## R-3c LaAlO3(01-12) on Im-3m Ta(100)
r2SCAN+rVV10 results
remark: an idealized interface; this method failed its lab check
ion-relaxed inverse interfacial capacitance C_i⁻¹: 0.9 m²/F
EOT increase with ions allowed to relax: 0.3 Å

## BaF2(111) on a ZrN(100) substrate
r2SCAN+rVV10 results
remark: an idealized interface; this method failed its lab check
ion-relaxed inverse interfacial capacitance C_i⁻¹: -7.2 m²/F
EOT increase with ions allowed to relax: -2.5 Å

## trigonal La2O3(0001) on a Pd(100) substrate
r2SCAN+rVV10 results
remark: an idealized interface; this method failed its lab check
ion-relaxed inverse interfacial capacitance C_i⁻¹: -0.2 m²/F
EOT increase with ions allowed to relax: -0.1 Å

## SiO2(100) [I-42d] on a NiAl(110) substrate
r2SCAN+rVV10 results
remark: an idealized interface; this method failed its lab check
ion-relaxed inverse interfacial capacitance C_i⁻¹: -1.2 m²/F
EOT increase with ions allowed to relax: -0.4 Å

## Fd-3m MgAl2O4(110) on Im-3m W(110)
r2SCAN+rVV10 results
remark: an idealized interface; this method failed its lab check
ion-relaxed inverse interfacial capacitance C_i⁻¹: -1.2 m²/F
EOT increase with ions allowed to relax: -0.4 Å

## Si2CN4(100) on a Rh(111) substrate
r2SCAN+rVV10 results
remark: an idealized interface; this method failed its lab check
ion-relaxed inverse interfacial capacitance C_i⁻¹: -1.7 m²/F
EOT increase with ions allowed to relax: -0.6 Å

## Ca(OH)2(0001) on a ML InSe substrate
r2SCAN+rVV10 results
remark: an idealized interface; this method failed its lab check
ion-relaxed inverse interfacial capacitance C_i⁻¹: 8.8 m²/F
EOT increase with ions allowed to relax: 3.0 Å

## Fd-3m MgAl2O4(100) on Fm-3m Pd(100)
r2SCAN+rVV10 results
remark: an idealized interface; this method failed its lab check
ion-relaxed inverse interfacial capacitance C_i⁻¹: -1.4 m²/F
EOT increase with ions allowed to relax: -0.5 Å

## Nb2O5(100) on a ML MoS2 substrate
r2SCAN+rVV10 results
remark: it rests on a soft mode; an idealized interface; this method failed its lab check
ion-relaxed inverse interfacial capacitance C_i⁻¹: 8.0 m²/F
EOT increase with ions allowed to relax: 2.8 Å

## ScAl3N4(010) on an Al(111) substrate
r2SCAN+rVV10 results
remark: an idealized interface; this method failed its lab check
ion-relaxed inverse interfacial capacitance C_i⁻¹: -0.2 m²/F
EOT increase with ions allowed to relax: -0.1 Å

## C2/c Ta2O5(100) on Fm-3m Pt(111)
r2SCAN+rVV10 results
remark: an idealized interface; this method failed its lab check
ion-relaxed inverse interfacial capacitance C_i⁻¹: -1.5 m²/F
EOT increase with ions allowed to relax: -0.5 Å

## trigonal SiO2(10-10) on a RuAl(110) substrate
r2SCAN+rVV10 results
remark: an idealized interface; this method failed its lab check
ion-relaxed inverse interfacial capacitance C_i⁻¹: -3.0 m²/F
EOT increase with ions allowed to relax: -1.0 Å

## Ia-3 Lu2O3(110) on Pm-3m NiAl(110)
r2SCAN+rVV10 results
remark: an idealized interface; this method failed its lab check
ion-relaxed inverse interfacial capacitance C_i⁻¹: 0.3 m²/F
EOT increase with ions allowed to relax: 0.1 Å

## HfSiO4(101) on a Nb(110) substrate
r2SCAN+rVV10 results
remark: an idealized interface; this method failed its lab check
ion-relaxed inverse interfacial capacitance C_i⁻¹: 0.0 m²/F
EOT increase with ions allowed to relax: 0.0 Å

## LaLuO3(100) on a WN(10-12) substrate
r2SCAN+rVV10 results
remark: an idealized interface; this method failed its lab check
ion-relaxed inverse interfacial capacitance C_i⁻¹: -0.7 m²/F
EOT increase with ions allowed to relax: -0.3 Å

## rhombohedral LaAlO3(01-12) on a Rh(100) substrate
r2SCAN+rVV10 results
remark: an idealized interface; this method failed its lab check
ion-relaxed inverse interfacial capacitance C_i⁻¹: 1.6 m²/F
EOT increase with ions allowed to relax: 0.5 Å